crystal & symmetry & system & method & remark & surface energy [J/m2] & experiment \\
\hline
B2 CoFe(110) slab & - & 12.1 Å film & DFT (PBEsol) & doubtful: it includes the strain energy of another functional's geometry & 3.16 & - \\
monoclinic Al$_6$TaTi(010) slab & #12 & 9.5 Å film & DFT (PBEsol) & - & 2.09 & - \\
beta-silicon nitride(0001) slab & - & 7.3 Å film & PET-OMat-S (machine-learned potential) & - & 2.72 & Si3N4 (phase not stated): mean surface energy = 1.8 J/m² (powder, clean, not oxidised) \\
B19 AuTi(110) slab & #51 & 6.1 Å film & EAM (force field) & - & 1.24 & - \\
wurtzite aluminum antimonide(11$\bar{2}$0) slab & #186 & 8.7 Å film & WC & doubtful: it includes the strain energy of another functional's geometry & 0.58 & - \\
TiAu2 & I4/mmm & (001) surface, 4.2 Å film & PET-OMat-S (machine-learned potential) & - & 1.34 & - \\
Nb (niobium metal) & - & (111) face, 6.7 Å film & PET-MAD-S 1.6 (machine-learned potential) & - & 2.65 & Nb (Im-3m): mean surface energy = 2.21 J/m² (at melting point, in vacuum, zero creep) \\
PbSn3O8 & Cmmm & (010) surface, 10.3 Å film & r2SCAN+D3(BJ) & doubtful: it includes the strain energy of another functional's geometry & 1.38 & - \\
monoclinic Au$_2$BaO$_4$Pb(010) slab & #12 & 9.5 Å film & MACE-MPA-0 (machine-learned potential) & - & 0.34 & - \\
t-hafnium dioxide(100) slab & - & 5.4 Å film & r2SCAN meta-GGA & - & 2.01 & - \\
tetragonal InN$_2$Y(110) slab & #123 & 9.5 Å film & DFT (PBEsol) & - & 0.92 & - \\
cubic LaB$_6$ (lanthanum hexaboride) & #221 & (111) face, 7.2 Å film & DFT (PBEsol) & - & 1.83 & - \\
trigonal Co$_2$Cu(10$\bar{1}$0) slab & #164 & 10.7 Å film & MACE-MPA-0 (machine-learned potential) & - & 2.21 & - \\
orthorhombic ordered Hf$_{0.5}$Zr$_{0.5}$O$_2$(010) slab & #59 & 5.4 Å film & SevenNet-l3i5 (machine-learned potential) & - & 1.61 & - \\
TiSiGe & Fdd2 & (100) surface, 4.9 Å film & MACE-MPA-0 (machine-learned potential) & - & 1.18 & - \\
BeSnAs2 & R3m & (11-20) surface, 6.0 Å film & DFT (PBE) & - & 0.61 & - \\
beta-AlGaO$_3$(100) slab & - & 11.8 Å film & DFT (PBE) & - & 0.64 & - \\
tetragonal TaAs (tantalum arsenide) & #109 & (110) face, 3.6 Å film & DFT (PBEsol) & - & 2.01 & - \\
dhcp elemental silver(0001) slab & - & 11.7 Å film & DFT (PBEsol) & - & 1.02 & Ag (Fm-3m): mean surface energy = 1.1 J/m² \\
rhombohedral AlCu(10$\bar{1}$0) slab & #166 & 4.0 Å film & revPBE & doubtful: it includes the strain energy of another functional's geometry & 1.25 & - \\
trigonal Al$_6$Co$_2$NiRu$_3$(10$\bar{1}$0) slab & #164 & 7.1 Å film & SevenNet-0 (machine-learned potential) & - & 2.34 & - \\
hexagonal Ag2O & P-3m1 & (11-20) surface, 6.2 Å film & MACE-MPA-0 (machine-learned potential) & - & 0.77 & - \\
rock-salt rubidium fluoride(001) slab & #225 & 23.0 Å film & DFT (PBE) & - & 0.15 & - \\
trigonal ordered Mg$_{0.25}$Cd$_{0.5}$Zn$_{0.25}$O(11$\bar{2}$0) slab & #156 & 6.8 Å film & MACE-MPA-0 (machine-learned potential) & - & 0.73 & - \\